Computed values

## titanium niobium germanide Ti₃Nb₃Ge₄ in Amm2, V_Ge⁰ (site 2 of 3), 40 atoms per supercell
HSE06 results
N(E) within ~0.4 eV of EF: 0.361 states/eV per atom

## V₂AlC MAX phase in P6₃/mmc
PBEsol results
N(E) within ~0.4 eV of EF: 0.539 states/eV per atom

## zirconium niobium nitride Zr₃Nb₄N₇ in Cm, V_Nb⁰ (site 1 of 4), 42 atoms per supercell
r2SCAN results
N(E) within ~0.4 eV of EF: 0.315 states/eV per atom

## ordered ZrW₀.₅Mo₁.₅ in R3̄m, Ti_W, 1 out of 4
r2SCAN results
N(E) within ~0.4 eV of EF: 0.629 states/eV per atom